| crystal | system | method | remark | impurity segregation energy with respect to a substitutional lattice site in bulk NiSi (negative if bound) [eV] |
|---|---|---|---|---|
| S-for-Ni substitution at the (111) twin interface in MnP-type NiSi | X_Ni substitutional at the GB, distance to GB plane 0.8 Å, one X atom per 1.14 nm² | r2SCAN | not checked against measurements | -1.12 |